First-principles data

Au-Ni compound Au7Ni3 in C2/m, monoclinic
functional: EAM (force field)
remark: without LO-TO splitting
highest zone-center phonon: 173 cm⁻¹

zirconium lead boride Zr2PbB in R-3m, rhombohedral, with the lattice vectors of Zr2GaB
functional: r²SCAN
remark: doubtful
mean Fermi velocity: 5.395 10⁵ m/s

Pd3Al in I4/mmm
functional: HSE
remark: doubtful: it includes the strain energy of another functional's geometry
energy relative to the Pm-3m structure: -17.29 meV/atom

K2SrPbSi2O7 in P3, on the lattice of K2SrPbGe2O7
functional: HSE
calculated band gap: 4.63 eV